gas-phase silylation ScCp2Cl + Si2H6 → Sc(SiH3)Cp2 + SiH3Cl by r²SCAN-D4//ωB97X-D3(BJ) (remark: not checked against measurements) -> molar reaction enthalpy ΔrH at T = 298 K 115.3 kJ mol⁻¹
protolytic elimination of HCl from NiClI + HI to form NiI2 in the gas phase by r²SCAN-D4//ωB97X-D3(BJ) (remark: the same calculation in ωB97M-V missed its lab check on transition metals' reaction enthalpies) -> molar reaction enthalpy ΔrH at T = 298 K -23.8 kJ mol⁻¹